Calculated properties

GaN (gallium(III) nitride), Ca_Ga-Mn_Ga, charge 0, spin 3/2, about Cs symmetry, nucleus: Mn with 4 N at 1.77 to 1.93 Å, part of the defect and with the most spin by PBEsol on HSE06 geometries (remark: transition-metal guests' couplings missed their lab check; the orbital term is left out, and may be large) => isotropic ⁵⁵Mn hyperfine coupling a -79.3 MHz, axial ⁵⁵Mn hyperfine coupling b (A∥ = a + 2b) -40.9 MHz